Computed values

formula, space group, method, result
RuNi2La8, C2/m, r2SCAN, per-atom electron population of the occupied Ru(4d) states 7.3; normalized first moment of the occupied Ru 4d projected density of states about EF -2.41 eV
VCdTlBr6, C2, r2SCAN+U+rVV10, per-atom electron population of the occupied Tl(6s) states 2.0; occupied Tl 6s band center relative to the valence band maximum -3.36 eV; per-atom electron population of the occupied Tl(6p) states 0.8; per-atom electron population of the occupied Cd(4d) states 10; occupied Cd 4d band center relative to the valence band maximum -7.44 eV; per-atom electron population of the occupied V(3d) states 3.4